crystal; space group; system; method; remark; result
C at the Σ13 (31-40)[0001] STGB in hcp Ru; -; segregation site: most compressed Ru, boundary area per solute atom = 0.83 nm²; r²SCAN; this method missed its lab check; energy of the segregated solute minus that of the solute on an interstitial site in bulk Ru 0.36 eV
tetragonal (P42/nmc) Hf0.5Zr0.5O2 with Ba on 3.12% of the cation sites and compensating vacancies on 1.56% of the O sites; -; clamped to the polar phase's (001) plane at +3% biaxial strain, in its own lowest orientation, one quasi-random Zr16Hf15BaO63 cell; LDA; "the same calculation in r2SCAN+rVV10 missed its lab check; the tetragonal cell is distorted, and is tetragonal only on average; linear only in small fields"; "εr^S (static, mean) 31.5; clamped static out-of-plane κ for a fourfold axis lying in the film plane 36.0; smallest principal component of the clamped static dielectric tensor 22.8; intermediate principal static dielectric constant (strain-clamped) 33.0; maximum principal value of the clamped static dielectric tensor (constant strain) 38.8"
gas-phase dissociative ionization e⁻ + GeH3(OtBu) → GeH3 + OtBu⁺ (rearranged) + 2 e⁻; -; -; r2SCAN-D4//ωB97X-D3(BJ); not checked against measurements; 0 K thermochemical limit for the reaction 9.41 eV
Fe + Bi system (two neutral atoms in free space); -; lowest electronic state found, unrestricted calculation; scalar-relativistic Hartree-Fock; unlike r2SCAN's; "N↑ − N↓ at 2 Å separation 3; N↑ − N↓ at 2.2 Å separation 3; N↑ − N↓ at 2.4 Å separation 3"
wurtzite AlN; P63mc; Ta on Al's site, charge +2, atom: Al with 4 N at 1.85 to 1.96 Å, 3.1 Å from the defect; r2SCAN ΔSCF; such values missed their lab check, which had only other elements; "EB(Al 2p) − EB(Al 2p, perfect crystal) 1.13 eV; initial-state Al 2p binding-energy shift with respect to the pristine crystal 1.15 eV; final-state term of the Al 2p CLS (referenced to the defect-free bulk) -0.02 eV"
a-InGaZnO4 (6.9 OH/nm²); -; adsorbed product of the step O-In(NMe2)2* + H2O → O-In(NMe2)(OH)* + HNMe2 (earlier: In(NMe2)3 monomer binds at O-H and loses NMe2 as HNMe2), θ = 0.86 nm⁻²; r2SCAN on r2SCAN+rVV10 geometries; "one small patch, and a learned potential made the glass; the surface is metastable, as it has a lower form; the product may have lower forms"; ΔE_vac (adsorbate-covered minus adsorbate-free surface) -0.29 eV
H2O(ads) on RuAl(100) with Al termination; -; -; detailed balance with unit sticking on RPBE//rev-vdW-DF2; the same calculation in rev-vdW-DF2 missed its lab check on binding energies; "base-10 logarithm of the desorption rate constant in s⁻¹ at 200 °C 12.9; base-10 logarithm of the desorption rate constant in s⁻¹ at 300 °C 13.2; base-10 logarithm of the desorption rate constant in s⁻¹ at 400 °C 13.4"
bare r-SnO2(110) (r = rutile); -; reaction Sn* + Hhfac(g) → Sn(hfac)* + H* (on O) at a top Sn atom (originally bonded to 5 O), periodic surface cell, 1.29 nm² in area; r2SCAN+rVV10; "not checked against measurements; sensitive to the slab's thickness"; reaction energy of ligand uptake -3.24 eV
gas-phase ligand exchange Ir(acac)(CO)2 + AlH3 → IrH(CO)2 + AlH2(acac); -; acac: acetylacetonate; PBE0-D3(BJ)//ωB97X-D3(BJ); not checked against measurements; molar reaction enthalpy ΔrH at T = 298 K -73.0 kJ/mol
one Cr atom on free-standing pristine monolayer GaSe; -; -; HSE06+rVV10 on r2SCAN+rVV10 geometries; the same calculation in r2SCAN+rVV10 missed its lab check; "depth of the deepest binding site below the free-atom energy (positive if bound) 0.94 eV; relative energy of the permeation transition state (reference: isolated atom) 0.04 eV"
gas-phase reaction La(SiMe3)Cl2 → LaCl2 + SiMe3; -; -; r2SCAN-D4//PBE0-D3(BJ); not checked against measurements; bond dissociation energy at 298 K (as an enthalpy) 210.6 kJ/mol
c-indium sesquioxide; -; point defect Ta_In, Wyckoff position 24d, coordinated by 6 O at an average distance of 2.19 Å; r²SCAN; -; Bader charge of the Ta atom in charge state +2 3.01 e